First-principles data

| compound | space group | case | experiment | functional | remark | result |
|---|---|---|---|---|---|---|
| MgZn5S2Se4 | Cm | - | - | r²SCAN | - | lattice constant a 20.61 Å; lattice constant b 3.971 Å; lattice constant c 6.516 Å |
| Ti3W3Al2C4 | #156 | neutral W vacancy (site 2 of 3), 48-atom supercell, referenced to the pure elements | - | r²SCAN | - | formation energy 0.28 eV |
| K2ZnBr4 | P21/m | - | - | HSE | - | computed widest gap near the Fermi level 4.979 eV; computed gap between filled and empty levels 4.979 eV |
| Pt4PdNi5 | P4/mmm | (101) surface, 10.6 Å film | - | r²SCAN | doubtful: the cells may differ in a second way, such as a distortion that only some of them made, so their differences needn't come from the stated change | work function 4.79 eV |
| Ga5PAs2Sb2 (100) surface | #119 | slab thickness = 6.2 Å | - | optB88-vdW | doubtful | work function 4.84 eV |
| Pt3Ga | I4/mcm | - | - | HSE | - | computed band gap 0.00 eV |
| Cs4CuAgAs2 | C2/m | - | - | vdW-DF2 | - | volume 39.3 Å³ per atom |
| Rb2TcCl2Br4 | I4/mmm | (101) surface, 5.8 Å film | - | r²SCAN | - | density of states within about 0.2 eV of the Fermi level 1.561 states/eV per atom |
| SnSi6 | #12 | neutral Si vacancy (site 2 of 6), 42-atom supercell, Si-rich conditions | - | HSE | doubtful: it includes the strain energy of another functional's geometry | formation energy 4.10 eV |
| WMo2Se3Te3 | - | neutral Te-on-Se antisite (next to 3 Mo) in a sheet, 27-atom host supercell | - | sX-LDA | doubtful | electron affinity 3.58 eV |
| InAl7N8 | #6 | N-site C (site 2 of 8), 1 in every 16 substituted | - | SCAN+rVV10 | doubtful: it includes the strain energy of another functional's geometry | substitution energy 4.82 eV |
| ScNiP (001) surface | #62 | slab thickness = 14.0 Å | - | HSE | - | computed band gap 0.00 eV |
| MnNi2 | I41/amd | (101) surface, 10.4 Å film | - | GGA-PBEsol | doubtful | spin polarisation near the Fermi level 21.04 % |
| Zr2N2O (110) surface | #12 | slab thickness = 11.7 Å | - | LDA | - | ionization energy 5.22 eV |
| RuSn2 | #140 | Ru-site Rh, 1 in every 8 substituted | - | SOGGA | - | density of states within about 0.4 eV of the Fermi level 0.627 states/eV per atom |
| HfS2 | #12 | - | HfS2 (P-3m1): bulk modulus 31.9 GPa | r2SCAN+D3(BJ) | - | bulk modulus 38 GPa |
| Ga4Al2N3P3 | #3 | - | - | GGA-PBEsol | - | lattice constant a 4.971 Å; lattice constant b 4.934 Å; lattice constant c 7.827 Å |
| BaIrPtGa2 | #129 | - | - | GGA-PBEsol | - | volume 20.0 Å³ per atom |
| Nb4V2CN5 | P3m1 | neutral O interstitial, 48-atom cell | - | r2SCAN+D3(BJ)-ATM | - | density of states within about 0.4 eV of the Fermi level 0.312 states/eV per atom |
| stannite Cu2CdGeSe4 | - | Cu-site Ru, 6.25% Ru substitution | - | r²SCAN | - | lattice constant a 5.781 Å; lattice constant c 11.12 Å; mean distance from the doped site to its 4 nearest neighbours 2.474 Å; change in volume per atom 0.582 % |
| TaW3Mo4 | Immm | (100) surface, 7.9 Å film | - | PET-OMat-S (machine-learned potential) | - | surface energy 3.51 J/m² |
| Ca2AlGaAs2O2 | #8 | - | - | MACE-MPA-0+D3(BJ) (machine-learned potential) | - | volume 18.4 Å³ per atom |
| PtAgCu6 | P4/mmm | - | - | HSE | - | density of states within about 0.4 eV of the Fermi level 0.180 states/eV per atom |
| La2Zr3Zn2 | - | (11-20) film, about 8 Å thick (on the ordered crystal's own axes), with Lu for the outermost La | - | BEEF-vdW | - | work function 3.73 eV |
| Fe4Rh5Cu | P4/mmm | (101) surface, 8.8 Å film | - | HISS | - | magnetic moment 1.95 μB per atom |
| Zr4PtAg | #123 | neutral Pt-on-Ag antisite, 24-atom host supercell | - | r2SCAN+SOC | - | density of states within about 0.4 eV of the Fermi level 0.623 states/eV per atom |
| Pd20Ag3Au | #139 | - | - | PET-OMat-S (machine-learned potential) | - | formation energy -0.02 eV per atom |
| Sc8P3S4 | #12 | neutral S vacancy (site 2 of 3), 30-atom host supercell | - | GGA-PBEsol | - | density of states within about 0.4 eV of the Fermi level 0.460 states/eV per atom |
| Fe2Co3Ni4 | C2/m | (100) surface, 10.0 Å film | - | LDA | doubtful: it includes the strain energy of another functional's geometry | surface energy 3.13 J/m² |
| Fe2Ni (001) surface | #62 | slab thickness = 11.3 Å | - | BEEF-vdW | - | density of states within about 0.2 eV of the Fermi level 1.013 states/eV per atom; spin polarisation near the Fermi level -70.56 %; largest spin moment on one atom 2.943 μB |
| Mg2Si | P-62m | (10-10) surface, 6.1 Å film | bulk Mg2Si (cubic): band gap 0.78 eV (indirect) | mTASK | - | computed band gap 0.00 eV |
| SrAgIn2 | #63 | neutral In vacancy, 32-atom supercell, referenced to the pure elements | - | r2SCAN+SOC | doubtful: it includes the strain energy of another functional's geometry | formation energy 1.21 eV |